Computed values

| crystal | space group | case | functional | result | measured |
|---|---|---|---|---|---|
| L12 MnNi3 | Pm-3m | - | hybrid DFT (HSE06) | N(E) within ~0.2 eV of E$_F$ 0.252 states/eV per atom; spin polarisation near the Fermi level -16.09 %; maximum spin magnetic moment on a single atom 3.839 μ_B | ordered moment 3.18 μB (for Mn, ordered alloy, average Mn moment) |
| Sr$_2$ZnNAs | P2$_1$/m | (100)-oriented surface, t$_{film}$ = 13.0 Å | hybrid DFT (HSE06) | surface energy per unit area 0.59 J m-2 | - |